[rev-vdW-DF2//r2SCAN+rVV10] clean Ru(0001), H2 adsorbed on a full inhibitor layer of HCOOH (bound by HCOOH → CHO2* + ½ H2; 7.6 per nm²), 1.57 nm² supercell (remark: r2SCAN+rVV10 missed its lab check on layers' densities and losses): molecular ΔE_ads (negative for binding) = -0.26 eV
[r2SCAN+rVV10] a-SiO2 slab with 4.1 surface OH per nm², H2O adsorbed on a full inhibitor layer of 2,2,6,6-tetramethyl-3,5-heptanedione (enol) (bound by Hthd + OH* → C11H19O2* + H2O; 1.4 per nm²), 1.45 nm² supercell (remark: this method missed its lab check on layers' densities and losses; one patch of a glass that a learned potential made; the reference surface relaxed to a lower form; the slab has a lower form): molecular ΔE_ads (negative for binding) = -0.50 eV
[optB88-vdW//r2SCAN+rVV10] Cu2O(100) model of the Cu native oxide, with 5.6 bridging OH sites per nm², bis(ethylcyclopentadienyl)ruthenium adsorbed on a full inhibitor layer of bis(dimethylamino)dimethylsilane (bound by SiMe2(NMe2)2 + H* → SiC4H12N* + C2H7N; 1.4 per nm²), less one molecule per cell,, 1.43 nm² supercell (remark: not checked against measurements): molecular ΔE_ads (negative for binding) = -1.44 eV
[optB88-vdW//r2SCAN+rVV10] a-Al2O3 slab with 7.2 surface OH per nm², HfCl4 adsorbed on a full inhibitor layer of (dimethylamino)trimethylsilane (bound by SiMe3(NMe2) + H* → SiC3H9* + C2H7N; 2.7 per nm²), less one molecule per cell,, 1.11 nm² supercell (remark: not checked against measurements; one patch of a glass that a learned potential made; the slab has a lower form): molecular ΔE_ads (negative for binding) = -1.89 eV
[r2SCAN+rVV10] a-Si3N4 surface bearing 4.3 NH2 groups and 4.3 NH groups per nm², bis(ethylcyclopentadienyl)ruthenium adsorbed on a full inhibitor layer of methanesulfonic acid (bound by MeSO3H + NH2* → CH3SO3* + NH3; 3.4 per nm²), less one molecule per cell,, 1.16 nm² supercell (remark: not checked against measurements; one patch of a glass that a learned potential made; the slab has a lower form): molecular ΔE_ads (negative for binding) = -0.89 eV
[optB88-vdW//r2SCAN+rVV10] Ge(100) (2×1) reconstructed surface with every dimer atom capped by one H, SiH2Cl2 adsorbed, 1.28 nm² supercell (remark: not checked against measurements): molecular ΔE_ads (negative for binding) = -0.37 eV
[ωB97M-V//r2SCAN+rVV10] a-HfO2 slab with 6.7 surface OH per nm², tetrakis(tert-butoxo)hafnium adsorbed on a full inhibitor layer of butanethiol (bound by BuSH + OH* → C4H9S* + H2O; 3.3 per nm²), 1.19 nm² supercell (remark: not checked against measurements; crowded by its periodic images; one patch of a glass that a learned potential made): molecular ΔE_ads (negative for binding) = -1.26 eV
[r2SCAN+rVV10] bare C54-TiSi2(001), butanethiol adsorbed, 1.57 nm² cell (remark: not checked against measurements; the slab has a lower form): molecular ΔE_ads (negative for binding) = -1.44 eV
[optB88-vdW//r2SCAN+rVV10] clean Mo(110), HfCl4 adsorbed on a full inhibitor layer of pyridine (bound by pyridine → C5H4N* + ½ H2; 4.6 per nm²), less one molecule per cell,, 1.54 nm² supercell (remark: not checked against measurements; the inhibitors move aside, over an unknown barrier): molecular ΔE_ads (negative for binding) = -1.33 eV
[optB88-vdW//r2SCAN+rVV10] clean W(110), MoCl5 adsorbed on a full inhibitor layer of butyltrihydroxysilane (bound by Si(nBu)(OH)3 → SiC4H11O3* + ½ H2; 5.4 per nm²), 1.48 nm² supercell (remark: not checked against measurements; the adsorbed precursor is ionized, so this holds only at about one per cell): molecular ΔE_ads (negative for binding) = -1.82 eV
[rev-vdW-DF2//r2SCAN+rVV10] clean Cu(111), tricarbonyl(trimethylenemethane)ruthenium adsorbed on a full inhibitor layer of butylamine (bound by BuNH2 → C4H10N* + ½ H2; 6.1 per nm²), less one molecule per cell,, 1.48 nm² supercell (remark: not checked against measurements): molecular ΔE_ads (negative for binding) = -0.44 eV
[r2SCAN+rVV10] a-TiO2 slab with 4.1 surface OH per nm², tetrakis(dimethylamido)hafnium adsorbed on a full inhibitor layer of 3-hexyne (bound by hexyne + H* → C6H11*; 2.7 per nm²), less one molecule per cell,, 1.46 nm² supercell (remark: not checked against measurements; it binds more strongly between the inhibitors; one patch of a glass that a learned potential made): molecular ΔE_ads (negative for binding) = -0.89 eV
[r2SCAN+rVV10] hydroxylated m-ZrO2(-111) with 4.5 × 10¹⁴ bridging OH/cm², HfCl4 adsorbed, 1.33 nm² supercell (remark: not checked against measurements; includes a rearrangement of the surface): molecular ΔE_ads (negative for binding) = -3.46 eV
[rev-vdW-DF2//r2SCAN+rVV10] bare (100) face of TiN, tricarbonyl(trimethylenemethane)ruthenium adsorbed on a full inhibitor layer of pivalic acid (bound by tBuCOOH → C5H9O2* + ½ H2; 3.9 per nm²), less one molecule per cell,, 1.78 nm² supercell (remark: not checked against measurements): molecular ΔE_ads (negative for binding) = -0.32 eV
[optB88-vdW//r2SCAN+rVV10] a-Ta2O5 slab with 4.7 surface OH per nm², tricarbonyl(trimethylenemethane)ruthenium adsorbed, 1.27 nm² supercell (remark: not checked against measurements; one patch of a glass that a learned potential made; the slab has a lower form): molecular ΔE_ads (negative for binding) = -1.06 eV
[ωB97M-V//r2SCAN+rVV10] amorphous MoO3, OH coverage 4.1 nm⁻² (native MoOx model), trimethoxy(propyl)silane adsorbed, 1.46 nm² supercell (remark: not checked against measurements; one patch of a glass that a learned potential made): molecular ΔE_ads (negative for binding) = -1.04 eV
[r2SCAN+rVV10] Si(100) (2×1) reconstructed surface with every dimer atom capped by one H, Mo(CO)6 adsorbed, 1.18 nm² supercell (remark: not checked against measurements): molecular ΔE_ads (negative for binding) = -0.41 eV
[rev-vdW-DF2//r2SCAN+rVV10] native oxide of tungsten, modeled as amorphous WO3 with 4.1 OH per nm², MoCl5 adsorbed on a full inhibitor layer of bis(dimethylamino)dimethylsilane (bound by SiMe2(NMe2)2 + 2 H* → SiC4H13N* + C2H7N; 2.0 per nm²), less one molecule per cell,, 1.46 nm² supercell (remark: not checked against measurements; one patch of a glass that a learned potential made): molecular ΔE_ads (negative for binding) = -1.60 eV
[HSE06-D3(BJ)//r2SCAN+rVV10] wurtzite CoO(0001) with 5.7 bridging OH per nm² (a model of cobalt's native oxide), tricarbonyl(trimethylenemethane)ruthenium adsorbed on a full inhibitor layer of acetylacetone (enol) (bound by Hacac + OH* → C5H7O2* + H2O; 2.8 per nm²), less one molecule per cell,, 1.40 nm² cell (remark: not checked against measurements): molecular ΔE_ads (negative for binding) = -0.66 eV